When Au in an interstitial position in diamond cubic elemental silicon (charge 0, spin 1/2, about Td symmetry, nucleus: Si with 4 Si at 2.36 Å, 7.08 Å from the atom with the most spin, mean of 4 alike) is calculated with HSE06 (remark: this charge is never the stable one; probably depends on the cell's size), the net spin on the atom (in its Voronoi cell) is 0.001 electrons.

When Cl incorporated on the C sublattice in 4H-carborundum (P63mc, No. 186) (4H polytype, charge +2, spin 1/2, on the hexagonal site of C, about Cs symmetry, nucleus: Si with 3 C at 1.83 Å, 1 Cl at 2.50 Å and 3 Si at 2.62 to 2.63 Å, with the most spin) is calculated with r2SCAN on HSE06 geometries, the net spin on the atom (in its Voronoi cell) is 0.315 electrons.

We ran HSE06 on Cu incorporated on the Hf sublattice in baddeleyite-type hafnium dioxide (charge +1, spin 1, about C1 symmetry, nucleus: Hf with 7 O at 2.03 to 2.32 Å, 2.32 Å from the atom with the most spin) (remark: a lower, rearranged state exists; the ground state is unsure) and found that its net spin on the atom (in its Voronoi cell) is -0.015 electrons, its net s spin on the atom (in its PAW sphere) is -0.001 electrons, its net p spin on the atom (in its PAW sphere) is -0.001 electrons and its net d spin on the atom (in its PAW sphere) is -0.016 electrons.

We ran PBEsol on HSE06 geometries on interstitial Ti in beta-Si3N4 (P63/m) (charge 0, spin 1, about Ci symmetry, nucleus: Si with 4 N at 1.74 to 1.76 Å, 2.71 Å from the atom with the most spin, mean of 2 alike) (remark: this charge is never the stable one) and found that its net spin on the atom (in its Voronoi cell) is -0.008 electrons.